the reaction MoF3* → MoF2* + F* on Mo(110) by RPBE//rev-vdW-DF2 (remark: this method puts whole depositions too far uphill) -> Δ_rE for separately adsorbed species -0.25 eV
clean (111) surface of copper, reaction HfCp(NMe2)3 → Hf(C5H5)(NMe2)2* + NMe2* (HfCp(NMe2)3 = (cyclopentadienyl)tris(dimethylamido)hafnium) at a full inhibitor layer of CF3COOH (bound by CF3COOH → C2O2F3* + ½ H2; 6.1 per nm²), less one molecule per cell,, 1.48 nm² cell by optB88-vdW//r²SCAN+rVV10 (remark: not checked against measurements; a surface atom is drawn up, over an unknown barrier; the inhibitors move aside, over an unknown barrier) -> ΔE_r for forming the adsorbed products from the non-interacting reactants -0.69 eV
α-cristobalite SiO2(101) with single silanols (one OH per surface Si) at 4.9 per nm², reaction O-SiH(NMe2)2* + O → O-Si(NMe2)2* + OH (hydrogen abstraction by a radical; following O-H* + SiH(NMe2)3 → O-SiH(NMe2)2* + HNMe2; the grafted Si is bonded to one O of the surface), 1.63 nm² cell by ωB97M-V//r²SCAN+rVV10 (remark: not checked against measurements) -> E_rxn at the most stable site found (separated products vs. separated reactants) -0.28 eV
the reaction Ru(C2H5)Cp(CO)2* → Ru(C2H4)Cp(CO)2* + H* on Ru(10-15) by optB88-vdW//rev-vdW-DF2 (remark: this method puts whole depositions too far uphill) -> Δ_rE for separately adsorbed species -1.29 eV